The band of the Si-I stretch of I bonded to Si (mixed with the skeletal bend at SiH2 bonded to I and O; one mode per cell) at the reacting site after the step O-H* + SiH2I2 → O-SiH2I* + HI on amorphous SiO2 with 4.1 OH per nm² (1.5 nm² cell) was studied in rev-vdW-DF2 (remark: not checked against measurements; one small patch, and a learned potential made the glass; the product may have lower forms; less sure, as it couples to atoms that were held), where its IR intensity per cell with the field normal to the surface equals 0.5 km/mol.
The band of the symmetric Si-H stretch of SiH3 bonded to Si (one mode per cell) at the reacting site after the step SiH4(g) → SiH3* + H* (at an adatom and the nearest rest atom (bare Si and bare Si)) on clean Si(111)-2×2 with adatoms (1.5 nm² per periodic cell) was studied in rev-vdW-DF2 (remark: not checked against measurements; the product may have lower forms), where its IR intensity per cell with the field normal to the surface equals 18 km/mol.
The band of the Si-N stretch of NH2 bonded to Si (mixed with the motion of the slab's own bonds; one mode per cell) at the reacting site after the step N-H* + Hf(NEtMe)4 → N-Hf(NEtMe)3* + HNEtMe on β-Si3N4(0001) with 6.0 NH2 and 6.0 NH per nm² (1.5 nm² cell) was studied in rev-vdW-DF2 (remark: not checked against measurements; the product may have lower forms), where its IR intensity per cell with the field normal to the surface equals 0.2 km/mol.